Within Boltzmann equation in PET-MAD, on a structure that the potential relaxed and DFT didn't, KTlGa₂Te₃ [Cmcm, No. 63] (temperature: 300) is found to have a share of the lattice thermal conductivity that is tunnelling between modes at 300 K by the Boltzmann equation in a learned potential of 26.77 %, a share of the heat-carrying phonons' scattering that is by four-phonon collisions at 300 K by the Boltzmann equation in a learned potential of 11.9 %, a free path beyond which half of the heat is carried at 300 K by the Boltzmann equation in a learned potential of 11.1 nm, a lattice thermal conductivity along a at 300 K by the Boltzmann equation in a learned potential of 0.47 W/(m K), a lattice thermal conductivity along b at 300 K by the Boltzmann equation in a learned potential of 0.53 W/(m K) and a lattice thermal conductivity along c at 300 K by the Boltzmann equation in a learned potential of 0.52 W/(m K).
Within Boltzmann equation in PET-MAD, on a structure that the potential relaxed and DFT didn't, BeSnN₂ [I4̄2d, No. 122] (temperature: 300) is found to have a share of the lattice thermal conductivity that is tunnelling between modes at 300 K by the Boltzmann equation in a learned potential of 0.95 %, a share of the heat-carrying phonons' scattering that is by four-phonon collisions at 300 K by the Boltzmann equation in a learned potential of 2.7 %, a free path beyond which half of the heat is carried at 300 K by the Boltzmann equation in a learned potential of 125.3 nm, a lattice thermal conductivity along a at 300 K by the Boltzmann equation in a learned potential of 25.32 W/(m K), a lattice thermal conductivity along b at 300 K by the Boltzmann equation in a learned potential of 25.32 W/(m K) and a lattice thermal conductivity along c at 300 K by the Boltzmann equation in a learned potential of 22.59 W/(m K).